Computed values

[r²SCAN ΔSCF on r²SCAN+rVV10 geometries] bare Cu(111), C atom (bonded to 3 H and Si; one of 3 alike) of intact adsorbed SiMe3Cl, coverage 1.14 per nm² (remark: not checked against measurements): initial-state part of the C 1s shift (relative to C bonded to 3 H and Si in gaseous SiMe3Cl, after adding the adsorbate-free surface's work function) = 0.90 eV
[PBE0-D3(BJ)/SMD//B3LYP-D4 with 12 explicit outer waters] displacement of one H2O from [Ru(CH3N5)(OH)(H2O)4]²⁺(aq) by CH2N5⁻(aq) to form [Ru(CH3N5)2(OH)2(H2O)2]⁺(aq), ligand, in any protonation state: 5-aminotetrazolate (remark: the same calculation in ωB97M-V/SMD missed its lab check; the method's mean absolute error on like measurements is 2.2 log units): base-10 logarithm of the binding constant K at 25 °C = 6.6
[r²SCAN+rVV10] BuSH adsorbed on TiN(111), with a full layer of O in the places of the next N, and H on one O in three, coverage 1.08 per nm², intact (remark: an idealized termination): shortest H···S hydrogen-bond distance (surface O-H donor) = 2.12 angstrom, largest-magnitude change in S-C bond length on adsorption (signed) = 0.012 angstrom
[rev-vdW-DF2//r²SCAN+rVV10] bulk InF3 (R-3c), etch reaction InF3(s) + Hacac(g) → InF2(acac)(g) + HF(g) (remark: only r2SCAN+rVV10 has a lab check's verdict): overall reaction energy, normalized per atom removed = 2.15 eV
[DD-PBE0 on r²SCAN+rVV10 geometries] TiO2 in the rutile structure with Ga on 2 of the Ti sites and 1 O site left vacant in 8 formula units, most stable candidate in the search, (110) layer of P1 symmetry locked in plane to the SnO2 lattice (remark: not checked against measurements; for one orientation of the dopants): theoretical VBM–CBM gap = 3.86 eV
[optB88-vdW//r²SCAN+rVV10] a-Ta2O5 with an OH site density of 4.7 sites/nm², MoCl5 adsorbed on a full inhibitor layer of bis(dimethylamino)dimethylsilane (bound by SiMe2(NMe2)2 + H* → SiC4H12N* + C2H7N; 3.1 per nm²), less one molecule per cell,, supercell area of 1.27 nm² (remark: not checked against measurements; one patch of a glass that a learned potential made; the adsorbed precursor is ionized, so this holds only at about one per cell; the slab has a lower form): molecular adsorption energy, E(surface + molecule) − E(surface) − E(molecule) = -1.08 eV
[HSE06 ΔSCF on r²SCAN+rVV10 geometries] hydroxyl-covered (0001) face of alpha-Al2O3 bearing 15.3 bridged OH groups per square nanometre, B atom (bonded to 3 C, and to O of the surface) of intact adsorbed BMe3, surface coverage 0.73 nm⁻² (remark: not checked against measurements): core-level B 1s binding-energy shift (relative to B bonded to 3 C in gaseous BMe3) = -2.51 eV
[r²SCAN+rVV10//rev-vdW-DF2] reaction C6H6* → cyclo[CCHCHCHCHCH]* + H* on Al-terminated γ-TiAl(110) (remark: the same calculation in rev-vdW-DF2 missed its lab check; the slab's lower magnetic state isn't used): transition-state energy relative to the adsorbed reactant = 1.43 eV, apparent activation barrier, referenced to the gas-phase reactant = 0.93 eV